tetragonal rubidium lanthanum molybdenum oxide (RbLaMo2O8) [P4/nnc, No. 126]
functional: r2SCAN
rms displacement along one axis at 298 K (Rb): 0.141 Å
rms displacement along one axis at 298 K (La): 0.083 Å
rms displacement along one axis at 298 K (Mo): 0.087 Å
rms displacement along one axis at 298 K (O): 0.116 Å

BaSn3S6 [P21/m], at 300 K
functional: r²SCAN+rVV10
frequency below which heat is carried (50%): 30 cm-1
frequency below which heat is carried (90%): 95 cm-1

hexagonal Ca2ZrIr3 intermetallic [P63/mmc, No. 194]
functional: PBEsol + spin-orbit coupling
superconducting temperature at other mu star (0.10): 11 K
superconducting temperature at other mu star (0.16): 8.6 K

tetragonal copper zinc aluminum telluride (CuZn2AlTe4) [I-42m, No. 121]
functional: r²SCAN + spin-orbit coupling
undoped Seebeck coefficient with scattering by density of states (900 K): -754 μV/K